## orthorhombic RuB2
r2SCAN results
colour CIELAB (L*): 73
colour CIELAB (a*): -3
colour CIELAB (b*): 11
colour CIELAB (C*): 11